Formula & System & Theory & Remark & lg(k/s⁻¹) at 200 °C & lg(k/s⁻¹) at 300 °C & lg(k/s⁻¹) at 400 °C \\
\hline
nitrogen in-diffusion at the Si/Ti-terminated C54-TiSi$_2$(131) surface & axes a < b < c, the most weakly bound atom of an adsorbed layer of 9.5 N atoms/nm² (7 per cell), with the others left on the surface, from its most stable site on the surface to that up to 2.15 Å deep & RPBE + harmonic transition-state theory on rescaled rev-vdW-DF2 geometries and vibrations & not checked against measurements; the layer reconstructs the surface, and other reconstructions may be lower; a lower route may have been missed & -6.0 & -2.6 & -0.3 \\